First-principles data

Formula	Space group	Case	Theory	Result
ordered SnS1.25Se0.75	Cm	+0.8% uniaxial strain along [100]	GGA-PBEsol	longest Sn–X distance (X = first-shell neighbor) 2.702 angstrom; avg. transverse strain εT -0.185 %
Mg14SnSb	Amm2	-1.6% biaxial strain in the (001) plane	GGA-PBEsol	longest Sn–X distance (X = first-shell neighbor) 3.345 angstrom; out-of-plane strain ε⊥ for the (001) orientation 1.018 %
SnGeO4	P21/c	+1% biaxial strain in the (001) plane	GGA-PBE	longest Sn–X distance (X = first-shell neighbor) 2.104 angstrom; out-of-plane strain ε⊥ for the (001) orientation -0.682 %
Sn3GeSi2N8	Pm	-2.4% biaxial strain in the (001) plane	GGA-PBEsol	longest Sn–X distance (X = first-shell neighbor) 2.115 angstrom; out-of-plane strain ε⊥ for the (001) orientation 2.119 %
Ag3Cu3Sn2	Amm2	+0.5% uniaxial strain along [010]	GGA-PBE	longest Sn–X distance (X = first-shell neighbor) 3.294 angstrom; avg. transverse strain εT -0.176 %
ordered Sn0.2Si0.8C	Imm2	-1% biaxial strain in the (001) plane	GGA-PBEsol	longest Sn–X distance (X = first-shell neighbor) 2.141 angstrom; out-of-plane strain ε⊥ for the (001) orientation 0.746 %
HfSnO4	Cmmm	+1% uniaxial strain along [100]	GGA-PBE	longest Sn–X distance (X = first-shell neighbor) 2.120 angstrom; avg. transverse strain εT -0.140 %
ordered Sn0.6Si0.4	Cm	-3% biaxial strain in the (001) plane	r²SCAN	longest Sn–X distance (X = first-shell neighbor) 2.826 angstrom; out-of-plane strain ε⊥ for the (001) orientation 2.100 %
SnGe5Se2Te4	Cm	-2% uniaxial strain along [001]	GGA-PBE	longest Sn–X distance (X = first-shell neighbor) 3.351 angstrom; avg. transverse strain εT 0.044 %
Ba2TiSnO6	Amm2	+1.6% uniaxial strain along [100]	GGA-PBEsol	longest Sn–X distance (X = first-shell neighbor) 2.119 angstrom; avg. transverse strain εT -0.485 %
Sn3Ge3N8	Pm	+3% biaxial strain in the (001) plane	GGA-PBEsol	longest Sn–X distance (X = first-shell neighbor) 2.078 angstrom; out-of-plane strain ε⊥ for the (001) orientation -2.411 %
Cu2Ni3Sn2	Cm	-1.2% biaxial strain in the (100) plane	GGA-PBE	longest Sn–X distance (X = first-shell neighbor) 3.185 angstrom; out-of-plane strain ε⊥ for the (100) orientation 2.268 %
ordered SnSe1.25S0.75	Cm	+0.5% uniaxial strain along [100]	GGA-PBE	longest Sn–X distance (X = first-shell neighbor) 2.748 angstrom; avg. transverse strain εT -0.107 %
SnGe2Si3N8	C2	+1% biaxial strain in the (001) plane	GGA-PBEsol	longest Sn–X distance (X = first-shell neighbor) 1.993 angstrom; out-of-plane strain ε⊥ for the (001) orientation -0.639 %
ordered Sn0.5Si0.5O2	P21/c	at 2 GPa	GGA-PBEsol	longest Sn–X distance (X = first-shell neighbor) 2.088 angstrom; volume change -0.890 %
Si3Ge2Sn	Imm2	+1.2% biaxial strain in the (001) plane	r²SCAN	longest Sn–X distance (X = first-shell neighbor) 2.600 angstrom; out-of-plane strain ε⊥ for the (001) orientation -0.895 %